| Compound | Symmetry | Case | Method | Remark | Result |
|---|---|---|---|---|---|
| a-In–Ga–Zn–O with cation ratio In:Ga:Zn = 1:1:2 | - | Zn atom (bonded to 4 O; 3.77 Å from the defect) at an O vacancy (charge +2; the missing O was bonded to 1 Ga and 2 Zn; nearest metals Zn at 2.4 Å, Zn at 2.5 Å, Ga at 3.0 Å, Zn at 3.1 Å and Ga at 3.3 Å) | HSE06 on r2SCAN geometries | such values missed their lab check; a learned potential made the glass | nuclear quadrupole coupling constant C_Q of ⁶⁷Zn -25.0 MHz |
| the aqueous cleavage of the Si-N bond of Si(NHSiH3)2(OH)-NHSiH3 (a cluster model of silicon nitride) by water (helped by acetic acid) | - | 3 further explicit waters, etchant at 1 mol/L, associative path | LC-ωPBE-D3(BJ)/SMD//B3LYP-D4 | this method missed its lab check; in ωB97M-V/SMD it lies below a neighboring minimum, so is no barrier from that side | relative free energy of TS2 at 25 °C (Si-N cleavage, separated reactants taken as zero) 27.6 kJ/mol |
| HF2⁻ attack on a Ge(OH)3-OGe(OH)3 cluster representing GeO2 with Ge–O bond rupture in aqueous medium | - | 1 further explicit water, etchant at 1 mol/L, associative path | ωB97M-V/C-PCM//B3LYP-D4 | this method missed its lab check; in ωB97M-V/SMD it lies below a neighboring minimum, so is no barrier from that side; with so few waters the separated reactants lie too high, so the etchant seems too reactive | Gibbs free energy change from the isolated reactants to the second transition state (hydrogen transfer) at 25 °C -2.5 kJ/mol |
| Si(111), with one H on each top Si atom | - | etch step (*Si)3SiH + OH(g) → (*Si)3Si• + H2O(g) (OH• taking H), 1.15 nm² cell | r2SCAN+rVV10 | its k-points omit Γ, so the gap may be too wide | HOMO level of the slab before the etch step (E_vac = 0) -5.05 eV; E_LUMO − E_vac of the slab before reaction -3.62 eV; highest occupied energy level of the slab relative to vacuum after the reaction step and removal of any gaseous product -5.06 eV; lowest unoccupied eigenvalue of the reacted slab, referenced to the vacuum level, with no gas-phase products present -3.96 eV |
| hexagonal lanthanum sesquioxide | P-3m1 | (Si_La–V_O) defect complex, charge +1, at a 4-fold site of O, C1 but nearly Cs symmetry, atom: the defect's Si, with 3 O as neighbours | DFT (r2SCAN) | - | Einstein wavenumber ν̃_E in the stiffest direction with the remaining atoms held fixed 494 cm⁻¹; Einstein wavenumber along the intermediate principal axis (all other atoms fixed) 451 cm⁻¹; lowest principal Einstein frequency of the atom with the rest of the lattice held fixed 434 cm⁻¹ |
| ZnO (wurtzite), Co content 33.3% of cation sites | - | σ = 0, single SQS configuration, Zn32Co16O48 | DFT (PBEsol) | not checked against measurements; an electronic state is unsure | lattice parameter a 3.214 Å; c-axis length 5.203 Å |
| amorphous In-Ga-Zn oxide (In:Ga:Zn = 2:1:1) | - | O atom (neighbours Ga at 1.83 Å (which has 4 O), Zn at 1.94 Å (4 O), In at 2.11 Å (5 O); 3.02 Å from the defect) at an O vacancy (charge +2; the missing O was bonded to 1 In, 2 Ga and 1 Zn; nearest metals Ga at 2.1 Å, Ga at 2.3 Å, In at 2.7 Å, Ga at 3.0 Å and Zn at 3.0 Å) | LAK on r2SCAN geometries | such values missed their lab check; a learned potential made the glass; includes a lasting rearrangement of the glass; the sign means little, as η is near 1 | ¹⁷O quadrupole coupling constant (C_Q) 3.69 MHz; EFG asymmetry parameter η 0.96 |
| tungsten mononitride | Pm-3m | point defect Zr_W, rich limits from the elemental reference phases or the onset of spontaneous vacancy formation, neglecting secondary compound phases | RPBE on r2SCAN geometries | not checked against measurements | Zr impurity formation energy in the W-rich limit, referenced to bulk Zr -0.80 eV; Zr impurity formation energy in the N-rich limit, referenced to bulk Zr -1.28 eV |
| V_O near the HfO2/GaN(0001) interface | - | a-HfO2/GaN(0001) Ga-face, interface 1, 3.7 Å into the a-HfO2, site bonded to 3 Hf | hybrid DFT (HSE06) | one site in one model; includes a wider rearrangement of the stack; not converged with the cell's size; a lower structure may be missing; this method missed its lab check | effective correlation energy U for defect charge q = +1 0.36 eV |
| C | Fd-3m | B on C's site next to Be on C's site, in its lowest form at each charge | hybrid DFT (HSE06) | - | algebraically smallest eigenvalue of P_ij, the elastic dipole tensor, in the -1 charge state with E_F at the valence-band edge (positive if the crystal expands) 5.1 eV; elastic dipole tensor, middle principal component, q = -1, E_F at VBM, positive if the defect expands the lattice 23.1 eV; largest eigenvalue of the defect force-dipole tensor at charge -1, with the Fermi level at the valence band edge (positive when the defect expands the lattice) 23.1 eV |
| rutile (titanium(IV) oxide) | - | (F_O–F_O) defect complex, charge 0, spin 1, about C2 symmetry, nucleus: Ti with 6 O at 2.00 to 2.03 Å, with the most spin, mean of 2 alike | DD-PBE0 on HSE06 geometries | hardly checked against measurements for such a metal; much of the isotropic part may be the PAW potential's error; the orbital term is left out, and may be large | isotropic hyperfine parameter a for ⁴⁷Ti 10.8 MHz |
| gaseous Hf(OMe)4(thf) | - | name: tetramethoxo(tetrahydrofuran)hafnium | PBE0-D3(BJ)//ωB97X-D3(BJ) | not checked against measurements | vertical IE 8.62 eV; first adiabatic ionization energy 7.81 eV |
| Si diffusion along the Σ11 (113)[1-10] symmetric tilt grain boundary in bcc Mo | - | - | DFT (PBEsol) | the same calculation in r2SCAN missed its lab check | Q = E_f + E_m along [1-10] (E_f = 0 if no defect must form) 1.85 eV; Q = E_f + E_m along [33-2] (E_f = 0 if no defect must form) 3.23 eV; minimum activation energy over directions, referenced to bulk diffusion -2.22 eV; Q_gb − Q_v + E_seg (minimum over directions, E_seg < 0 for segregation) -3.46 eV |
| a-In–Ga–Zn–O with cation ratio In:Ga:Zn = 1:1:4 | - | O atom (bonded to 2 In and 2 Zn; 3.01 Å from the defect) at an O vacancy (charge 0; the missing O was bonded to 1 In, 1 Ga and 2 Zn; nearest metals Ga at 1.6 Å, Zn at 1.7 Å, In at 2.1 Å, Zn at 2.6 Å and Ga at 3.3 Å) | DFT (r2SCAN) | such values missed their lab check; a learned potential made the glass | ¹⁷O quadrupole coupling constant (C_Q) -2.25 MHz; EFG asymmetry parameter η 0.75 |
| zinc-blende gallium monophosphide | - | point defect Re_Ga | DFT (r2SCAN) | - | Bader charge of the Re atom in charge state +1 0.65 e; Bader charge of the Re atom in charge state 0 0.55 e; Bader charge of the Re atom in charge state -1 0.45 e; Bader charge of the Re atom in charge state -2 0.34 e |
| Al7BN8 | Cm | W on B's site, an ordered alloy | r2SCAN with HSE06 band edges | spin-orbit coupling matters here, and is left out; less sure for a partly filled d or f shell; an unsure finite-size correction; the host's gap may be too narrow | charge-state transition level (3+/2+) referenced to the VBM 1.53 eV; charge-state transition level (3+/2+) under the CBM 3.55 eV |